r²SCAN gives a statistically disordered mixed crystal of Gd$_{0.25}$Er$_{0.75}$VO$_{4}$ (space group I4$_{1}$/amd, #141) a mean abs. μ$_{spin}$ in Gd spheres (excl. Er 4f moments) of 6.87 μ_B.